Simulation summary

[PBE0] spinel ZnCr2S4 (space group Fd-3m, #227): elastic constant C33 = 146 GPa, elastic constant C44 = 56.6 GPa, elastic constant C66 = 56.6 GPa
[DFT (r2SCAN)] UB4 (space group P4/mbm, #127) (remark: in its own antiferromagnetic order): magnetic moment = 0.00 μB per atom